DFT results

Formula & Space group & Theory & Result \\
\hline
BaAgSbSe3 & P21/m & SevenNet-l3i5 (machine-learned potential) & isotropic shear modulus μ (Hill approximation) 12.79 GPa; Hill-averaged Young's modulus 33.92 GPa; Poisson's ratio (Hill) 0.326; polycrystalline longitudinal sound velocity 2.922 km s⁻¹; polycrystalline shear wave velocity 1.484 km s⁻¹; θ$_D$ from the mean sound velocity 161.6 K \\
ordered Ba$_{0.25}$Sr$_{0.5}$Ca$_{0.25}$Se$_{0.5}$S$_{0.5}$ & P2/m & r²SCAN+D3(BJ)-ATM & static ε$_r$ 13.6 \\
SrGaAs & P3m1 & TASK & hole eff. mass (directional harmonic avg.) 0.315 m_0 \\
AuCuGa$_2$Te$_4$ & I$\bar{4}$2m & PBEsol & compression modulus 55 GPa \\
CoPd$_3$Ni$_8$ & C2/m & PBEsol & net magnetic moment μ 0.65 μ_B/atom \\
MoRh6Ga & P4/mmm & r2SCAN & bulk resistivity at room temperature 14.9 μΩ cm \\
Sc$_3$CoAu$_2$ & P4/mmm & SevenNet-0 (machine-learned potential) & lowest ω$_{opt}$(Γ) (< 0 if imaginary) 40.87 1/cm \\
GeSi7 & Cmm2 & PBEsol & atomic volume 21.5 Å³ per atom \\